Calculated properties

Task: estimate the r²SCAN+rVV10 result for h-BN in #194 (+3.6% [11-20]/[0001] shear strain).
Answer: ΔE vs. the undeformed cell 0.213 meV atom⁻¹ and τ 0.217 GPa

Task: estimate the r2SCAN result for InCuTe2 in #122 ([100] axis strained uniaxially by -1%).
Answer: ΔE vs. the undeformed cell 0.349 meV atom⁻¹ and σ (uniaxial, tension positive) -0.366 GPa

Task: estimate the r²SCAN+SOC result for inverse perovskite SnCa3O (-4.5% [111] uniaxial strain, lateral dimensions fixed).
Answer: ΔE vs. the undeformed cell 20.06 meV atom⁻¹ and σ (uniaxial, tension positive) -6.799 GPa

Q: What does HSE06 give for Al4Ir5Ge in #123 ([110] axis strained uniaxially by +1%)?
A: The ΔE vs. the undeformed cell is 1.292 meV atom⁻¹ and the σ (uniaxial, tension positive) is 2.973 GPa.